First-principles data

With PBE, we obtain for RuNiGe2 [P4/mmm] (fixed RuNiSi2 cell) a calculated energy gap of 0.00 eV.

Calculations on GeSiO4 [C2] with PBEsol yield a minimum distance from Si to its nearest neighbors of 1.610 angstrom and a first-shell Si bond distance (max.) of 1.634 angstrom.

Calculations on TaNb4P5 [C2/m] with r2SCAN yield a formation energy per atom of -0.67 eV per atom.

Calculations on CdHgS2 [Cm] (-1% [100] uniaxial strain) with PBEsol (remark: doubtful: the gap is so narrow that the bands may be inverted) yield a harmonic average of the effective mass of holes over crystal directions of 0.115 m₀.